Calculated properties

With DFT-LDA, we obtain for the neutral S vacancy in RbLaS2 [R-3m, no. 166] (periodic cell with 28 atoms) (remark: doubtful: the moment doesn't fit the electron count, so bands are partly filled on this k-mesh) a total magnetic moment per cell of 0.750 Bohr magnetons and a maximum atom-resolved spin moment of 0.042 Bohr magnetons.
Calculations on a neutral W-on-Y antisite in LiYW2O8 [P2/c, no. 13] (periodic cell with 48 atoms) with r2SCAN meta-GGA yield a total magnetic moment per cell of 3 Bohr magnetons.
With r2SCAN meta-GGA, we obtain for the neutral Te vacancy in Nb5Te [Cmmm, no. 65] (periodic cell with 24 atoms) an average DOS within approximately ±0.4 eV of the Fermi level of 0.901 states/eV per atom.
With HSE06 hybrid DFT, we obtain for a neutral Fr vacancy in FrRb2Au3 [P4/mmm] (24-atom cell) a calculated width of the largest electronic gap close to EF of 0.244 eV and a calculated occupied-unoccupied gap of 0.000 eV.
With r2SCAN+SOC, we obtain for RuPt4NiGe4 [Amm2, no. 38] an average DOS within approximately ±0.4 eV of the Fermi level of 0.458 states/eV per atom.
With r2SCAN meta-GGA, we obtain for Rh8Al [I4/mmm, no. 139] a mean atomic volume of 13.7 A^3/atom.
Calculations on a (11-20) slab of MnPtAl [P63/mmc, no. 194] (d_slab = 4.3 Å) with r2SCAN meta-GGA yield a work function φ of 4.69 eV.
Calculations on a (110) slab of Ti2Fe [I4/mmm, no. 139] (d_slab = 12.5 Å) with DFT-LDA yield a work function φ of 4.18 eV.
Calculations on the neutral Cu vacancy (6-fold site) in Cu2ZnO4 [R3m, no. 160] (periodic cell with 28 atoms) with GAM yield an average DOS within approximately ±0.4 eV of the Fermi level of 0.837 states/eV per atom.
Calculations on MnPtNi4 [P2/m, no. 10] with r2SCAN+SOC yield a magnetic moment of 1.15 μB/atom.
With BEEF-vdW, we obtain for Fe2RuCo5Ni2 [Cm, no. 8] a magnetic moment of 1.38 μB/atom.
Calculations on a neutral Ga-on-Al antisite (site 4 of 4) in InGa2Al5N8 [Pmm2, no. 25] (periodic cell with 32 atoms) with HSE06 hybrid DFT yield a calculated width of the largest electronic gap close to EF of 3.197 eV and a calculated occupied-unoccupied gap of 3.197 eV.
With PBEsol+DMFT, we obtain for V3CrRu4 [Im-3m, no. 229] a maximum dynamically screened moment of a d shell in the paramagnetic state of 2.515 Bohr magnetons and a largest unscreened (instantaneous) d-shell local moment of 3.045 Bohr magnetons.
With rVV10, we obtain for a 2D slab of Mg2Al2Se5 [P-3m1, no. 164] (N = 2 layers) a calculated minimum direct energy gap of 1.275 eV.
Calculations on Na2LiNb3Rh3In3 [Imm2] with DFT (PBEsol) (remark: doubtful) yield an average high-frequency dielectric constant of 28.74 and a n_avg (long-wavelength limit, mean over directions) of 5.361.
Calculations on Cd substituting for Al in Ca2Zn3Ga4Al [P-4m2] (1 in 4) with DFT-LDA yield an average DOS within approximately ±0.4 eV of the Fermi level of 0.314 states/eV per atom.
With r2SCAN meta-GGA, we obtain for the (001) surface of KTcO3 [P21/m] (13.0 Å film) an electron affinity of 2.53 eV.
With DFT (PBEsol), we obtain for a (10-10) slab of Ta2PtAl3 [P63/mmc, no. 194] (d_slab = 4.5 Å) a surface energy γ of 2.29 J/m2.
Calculations on Mg2TaAlB8 [P6/mmm, no. 191] with SCAN yield an average DOS within approximately ±0.4 eV of the Fermi level of 0.146 states/eV per atom.
With WC, we obtain for a (010) slab of In3AsSb2 [Cmc21, no. 36] (d_slab = 9.3 Å) an average DOS within approximately ±0.2 eV of the Fermi level of 0.374 states/eV per atom.
With HISS, we obtain for the (100) surface of FrAuI2Cl [I4/mmm] (16.2 Å film) a calculated minimum direct energy gap of 1.961 eV.
Calculations on a neutral Zn vacancy (site 2 of 2) in ZrTiIr2Co2Zn2 [P-4m2] (32-atom cell) with vdW-DF2 yield an average DOS within approximately ±0.4 eV of the Fermi level of 0.464 states/eV per atom.
With DFT (PBEsol), we obtain for a (110)-oriented slab of HgTl (approximately 11 Å thick, with Li on the outermost Hg sites) a work function φ of 3.46 eV.
With revTPSS, we obtain for the neutral Mn vacancy in HfMnO4 [P2/c, no. 13] (24-site supercell, all Δμ = 0 relative to the elemental phases) (remark: not the ground state; doubtful: it includes the strain energy of another functional's geometry) a defect formation energy of 9.37 eV.
Calculations on the (110) surface of Zr6C2N [P42/mnm] (7.7 Å film) with HISS yield a calculated band gap of 0.00 eV.
With BEEF-vdW, we obtain for SrAg2TeS [Cmcm, no. 63] (remark: doubtful: the cell and its end members may not have kept one structure) a mixing enthalpy with respect to I4/mmm SrAg2Te2 and I4/mmm SrAg2S2 of 3.117 meV atom⁻¹.
With DFT (PBEsol), we obtain for a neutral Xe interstitial defect in BaCo2Ga9 [P6/mmm, no. 191] (24-site supercell, all Δμ = 0 relative to the elemental phases) a defect formation energy of 7.63 eV.
Calculations on a 2D slab of Hf3S3Se2Te [R3, no. 146] (1-layer) with rVV10 yield an ionization energy of 5.53 eV.
With r2SCAN meta-GGA, we obtain for Zr replacing Ca (6-fold site) in Ca4IrO6 [R-3c, no. 167] (1/16 substitution) a total magnetic moment per cell of 1.999 Bohr magnetons and a maximum atom-resolved spin moment of 0.528 Bohr magnetons.
Calculations on a (11-20) slab of CoNi3Cu4 [R3m, no. 160] (d_slab = 6.2 Å) with r2SCAN meta-GGA yield a magnetic moment of 0.52 μB/atom.
Calculations on Pt replacing Au in Y3Au2Al3 [P-62m, no. 189] (doped with 25% platinum) with DFT (PBEsol) yield an average DOS within approximately ±0.4 eV of the Fermi level of 0.649 states/eV per atom.
Calculations on Br replacing Cl in Fr2TaCl6 [Fm-3m, no. 225] (1/24 substitution) with DFT (PBEsol) yield an average DOS within approximately ±0.4 eV of the Fermi level of 0.806 states/eV per atom.